DFT results

calcium ferrite-type CaAl2O4 in Pnma, temperature: 300, mass of: Al, mass: 69.7 by Boltzmann equation in r2SCAN, with Al's mass set to 69.7 => share of the lattice thermal conductivity that is tunnelling between modes at 300 K by the Boltzmann equation in r2SCAN, with one element's mass changed 5.76 %, share of the heat-carrying phonons' scattering that is by four-phonon collisions at 300 K by the Boltzmann equation in r2SCAN, with one element's mass changed 2.5 %, free path beyond which half of the heat is carried at 300 K by the Boltzmann equation in r2SCAN, with one element's mass changed 35.6 nm, lattice thermal conductivity along a at 300 K by the Boltzmann equation in r2SCAN, with one element's mass changed 9.69 W/(m K), lattice thermal conductivity along b at 300 K by the Boltzmann equation in r2SCAN, with one element's mass changed 16.89 W/(m K), lattice thermal conductivity along c at 300 K by the Boltzmann equation in r2SCAN, with one element's mass changed 9.46 W/(m K)
ordered GaSb0.75P0.25 in P-43m, temperature: 300, mass of: P, mass: 121.8 by Boltzmann equation in r2SCAN+rVV10, with P's mass set to 121.8 => share of the lattice thermal conductivity that is tunnelling between modes at 300 K by the Boltzmann equation in r2SCAN, with one element's mass changed 0.67 %, share of the heat-carrying phonons' scattering that is by four-phonon collisions at 300 K by the Boltzmann equation in r2SCAN, with one element's mass changed 15.4 %, free path beyond which half of the heat is carried at 300 K by the Boltzmann equation in r2SCAN, with one element's mass changed 355.1 nm, lattice thermal conductivity along a at 300 K by the Boltzmann equation in r2SCAN, with one element's mass changed 27.59 W/(m K), lattice thermal conductivity along b at 300 K by the Boltzmann equation in r2SCAN, with one element's mass changed 27.59 W/(m K), lattice thermal conductivity along c at 300 K by the Boltzmann equation in r2SCAN, with one element's mass changed 27.59 W/(m K)
Sr3GeN3 in R-3, temperature: 300, mass of: N, mass: 30.6 by Boltzmann equation in r2SCAN, with N's mass set to 30.6 => share of the lattice thermal conductivity that is tunnelling between modes at 300 K by the Boltzmann equation in r2SCAN, with one element's mass changed 6.58 %, share of the heat-carrying phonons' scattering that is by four-phonon collisions at 300 K by the Boltzmann equation in r2SCAN, with one element's mass changed 4.4 %, free path beyond which half of the heat is carried at 300 K by the Boltzmann equation in r2SCAN, with one element's mass changed 39.4 nm, lattice thermal conductivity along a at 300 K by the Boltzmann equation in r2SCAN, with one element's mass changed 3.85 W/(m K), lattice thermal conductivity along b at 300 K by the Boltzmann equation in r2SCAN, with one element's mass changed 3.85 W/(m K), lattice thermal conductivity along c at 300 K by the Boltzmann equation in r2SCAN, with one element's mass changed 3.51 W/(m K)
ordered CdSiAs0.5P1.5 in C2, temperature: 300, mass of: Cd, mass: 24.3 by Boltzmann equation in r2SCAN, with Cd's mass set to 24.3 => share of the lattice thermal conductivity that is tunnelling between modes at 300 K by the Boltzmann equation in r2SCAN, with one element's mass changed 0.60 %, share of the heat-carrying phonons' scattering that is by four-phonon collisions at 300 K by the Boltzmann equation in r2SCAN, with one element's mass changed 8.1 %, free path beyond which half of the heat is carried at 300 K by the Boltzmann equation in r2SCAN, with one element's mass changed 210.9 nm, lattice thermal conductivity along a at 300 K by the Boltzmann equation in r2SCAN, with one element's mass changed 17.17 W/(m K), lattice thermal conductivity along b at 300 K by the Boltzmann equation in r2SCAN, with one element's mass changed 16.76 W/(m K), lattice thermal conductivity along c at 300 K by the Boltzmann equation in r2SCAN, with one element's mass changed 18.53 W/(m K)
KInTe2 in I4/mcm, temperature: 300, mass of: K, mass: 85.5 by Boltzmann equation in r2SCAN+rVV10, with K's mass set to 85.5 => share of the lattice thermal conductivity that is tunnelling between modes at 300 K by the Boltzmann equation in r2SCAN, with one element's mass changed 5.11 %, share of the heat-carrying phonons' scattering that is by four-phonon collisions at 300 K by the Boltzmann equation in r2SCAN, with one element's mass changed 16.6 %, free path beyond which half of the heat is carried at 300 K by the Boltzmann equation in r2SCAN, with one element's mass changed 13.5 nm, lattice thermal conductivity along a at 300 K by the Boltzmann equation in r2SCAN, with one element's mass changed 0.91 W/(m K), lattice thermal conductivity along b at 300 K by the Boltzmann equation in r2SCAN, with one element's mass changed 0.91 W/(m K), lattice thermal conductivity along c at 300 K by the Boltzmann equation in r2SCAN, with one element's mass changed 2.23 W/(m K)
Sr2Bi2Se5 in P-3m1, temperature: 300, mass of: Sr, mass: 207.2 by Boltzmann equation in r2SCAN+rVV10, with Sr's mass set to 207.2 => share of the lattice thermal conductivity that is tunnelling between modes at 300 K by the Boltzmann equation in r2SCAN, with one element's mass changed 6.45 %, share of the heat-carrying phonons' scattering that is by four-phonon collisions at 300 K by the Boltzmann equation in r2SCAN, with one element's mass changed 7.6 %, free path beyond which half of the heat is carried at 300 K by the Boltzmann equation in r2SCAN, with one element's mass changed 31.4 nm, lattice thermal conductivity along a at 300 K by the Boltzmann equation in r2SCAN, with one element's mass changed 2.57 W/(m K), lattice thermal conductivity along b at 300 K by the Boltzmann equation in r2SCAN, with one element's mass changed 2.57 W/(m K), lattice thermal conductivity along c at 300 K by the Boltzmann equation in r2SCAN, with one element's mass changed 0.69 W/(m K)
ordered CdGe0.5Si0.5P2 in I-4, temperature: 300, mass of: Cd, mass: 24.3 by Boltzmann equation in r2SCAN, with Cd's mass set to 24.3 => share of the lattice thermal conductivity that is tunnelling between modes at 300 K by the Boltzmann equation in r2SCAN, with one element's mass changed 0.54 %, share of the heat-carrying phonons' scattering that is by four-phonon collisions at 300 K by the Boltzmann equation in r2SCAN, with one element's mass changed 7.5 %, free path beyond which half of the heat is carried at 300 K by the Boltzmann equation in r2SCAN, with one element's mass changed 235.8 nm, lattice thermal conductivity along a at 300 K by the Boltzmann equation in r2SCAN, with one element's mass changed 21.53 W/(m K), lattice thermal conductivity along b at 300 K by the Boltzmann equation in r2SCAN, with one element's mass changed 21.53 W/(m K), lattice thermal conductivity along c at 300 K by the Boltzmann equation in r2SCAN, with one element's mass changed 22.42 W/(m K)
CaBeSn2As4 in I-4, temperature: 300, mass of: Ca, mass: 24.3 by Boltzmann equation in r2SCAN+rVV10, with Ca's mass set to 24.3 => share of the lattice thermal conductivity that is tunnelling between modes at 300 K by the Boltzmann equation in r2SCAN, with one element's mass changed 3.70 %, share of the heat-carrying phonons' scattering that is by four-phonon collisions at 300 K by the Boltzmann equation in r2SCAN, with one element's mass changed 11.7 %, free path beyond which half of the heat is carried at 300 K by the Boltzmann equation in r2SCAN, with one element's mass changed 13.3 nm, lattice thermal conductivity along a at 300 K by the Boltzmann equation in r2SCAN, with one element's mass changed 2.31 W/(m K), lattice thermal conductivity along b at 300 K by the Boltzmann equation in r2SCAN, with one element's mass changed 2.31 W/(m K), lattice thermal conductivity along c at 300 K by the Boltzmann equation in r2SCAN, with one element's mass changed 1.79 W/(m K)
orpiment (arsenic(III) sulfide), temperature: 300, mass of: S, mass: 79.0 by Boltzmann equation in r2SCAN+rVV10, with S's mass set to 79 => share of the lattice thermal conductivity that is tunnelling between modes at 300 K by the Boltzmann equation in r2SCAN, with one element's mass changed 3.79 %, share of the heat-carrying phonons' scattering that is by four-phonon collisions at 300 K by the Boltzmann equation in r2SCAN, with one element's mass changed 9.1 %, free path beyond which half of the heat is carried at 300 K by the Boltzmann equation in r2SCAN, with one element's mass changed 19.1 nm, lattice thermal conductivity along a at 300 K by the Boltzmann equation in r2SCAN, with one element's mass changed 2.28 W/(m K), lattice thermal conductivity along b at 300 K by the Boltzmann equation in r2SCAN, with one element's mass changed 0.71 W/(m K), lattice thermal conductivity along c at 300 K by the Boltzmann equation in r2SCAN, with one element's mass changed 4.61 W/(m K)
Ag4Bi2O5 in Pnna, temperature: 300, mass of: O, mass: 1.0 by Boltzmann equation in r2SCAN, with O's mass set to 1 => share of the lattice thermal conductivity that is tunnelling between modes at 300 K by the Boltzmann equation in r2SCAN, with one element's mass changed 35.57 %, share of the heat-carrying phonons' scattering that is by four-phonon collisions at 300 K by the Boltzmann equation in r2SCAN, with one element's mass changed 15.7 %, free path beyond which half of the heat is carried at 300 K by the Boltzmann equation in r2SCAN, with one element's mass changed 13.2 nm, lattice thermal conductivity along a at 300 K by the Boltzmann equation in r2SCAN, with one element's mass changed 1.19 W/(m K), lattice thermal conductivity along b at 300 K by the Boltzmann equation in r2SCAN, with one element's mass changed 0.82 W/(m K), lattice thermal conductivity along c at 300 K by the Boltzmann equation in r2SCAN, with one element's mass changed 0.85 W/(m K)
Al2CS in I-42d, temperature: 300, grain: 20, mass of: Al, mass: 69.7 by Boltzmann equation in r2SCAN, with Al's mass set to 69.7 => share of the lattice thermal conductivity that is tunnelling between modes at 300 K by the Boltzmann equation in r2SCAN, with one element's mass changed 0.55 %, share of the heat-carrying phonons' scattering that is by four-phonon collisions at 300 K by the Boltzmann equation in r2SCAN, with one element's mass changed 3.4 %, free path beyond which half of the heat is carried at 300 K by the Boltzmann equation in r2SCAN, with one element's mass changed 175.5 nm, lattice thermal conductivity along a at 300 K by the Boltzmann equation in r2SCAN, with one element's mass changed 31.67 W/(m K), lattice thermal conductivity along b at 300 K by the Boltzmann equation in r2SCAN, with one element's mass changed 31.67 W/(m K), lattice thermal conductivity along c at 300 K by the Boltzmann equation in r2SCAN, with one element's mass changed 39.53 W/(m K)
ordered Cd0.5Zn0.5Se in P-4m2, temperature: 300, grain: 20, mass of: Se, mass: 32.1 by Boltzmann equation in r2SCAN, with Se's mass set to 32.1 => share of the lattice thermal conductivity that is tunnelling between modes at 300 K by the Boltzmann equation in r2SCAN, with one element's mass changed 0.58 %, share of the heat-carrying phonons' scattering that is by four-phonon collisions at 300 K by the Boltzmann equation in r2SCAN, with one element's mass changed 29.0 %, free path beyond which half of the heat is carried at 300 K by the Boltzmann equation in r2SCAN, with one element's mass changed 144.4 nm, lattice thermal conductivity along a at 300 K by the Boltzmann equation in r2SCAN, with one element's mass changed 11.01 W/(m K), lattice thermal conductivity along b at 300 K by the Boltzmann equation in r2SCAN, with one element's mass changed 11.01 W/(m K), lattice thermal conductivity along c at 300 K by the Boltzmann equation in r2SCAN, with one element's mass changed 9.88 W/(m K)